According to r²SCAN, Fe5Pt4 [I4/mmm] (remark: metallic, and in good metals electrons carry most of the heat) has a Pugh's ratio B/G of 3.23, a longitudinal sound velocity v_L of 4.54 km s⁻¹, a transverse elastic wave velocity v_t of 2.13 km s⁻¹, a mean sound velocity v_m of 2.39 km s⁻¹, a θ_D of 297 K and a minimum phonon thermal conductivity of 0.85 W/(m K).
At the r²SCAN level, V4Mo4Cr [I4/mmm] shows a V_zz(V) of -0.05 ×10²¹ V/m², a η of the EFG at V of 0.67, a size of the V NMR quadrupolar coupling C_Q of 0.067 MHz, a position of the highest-frequency peak in the vanadium NQR spectrum of 0.014 MHz, a V_zz(Cr) of 0.98 ×10²¹ V/m² and a η of the EFG at Cr of 0.00.
According to r²SCAN, Mn1 Rh1 Ru1 Zn1 [F-43m] has an average Bader volume of Mn of 10.0 Å^3, an average Bader volume of Ru of 16.3 Å^3, an average Bader volume of Rh of 16.3 Å^3 and an average Bader volume of Zn of 10.5 Å^3.
According to r²SCAN, Cd2 Nb1 O6 Sc1 [P21/c] has a V_zz(Cd) of -6.30 ×10²¹ V/m², a η of the EFG at Cd of 0.09, a V_zz(Sc) of 1.26 ×10²¹ V/m², a η of the EFG at Sc of 0.43, a size of the Sc NMR quadrupolar coupling C_Q of 6.71 MHz and a position of the highest-frequency peak in the scandium NQR spectrum of 1.41 MHz.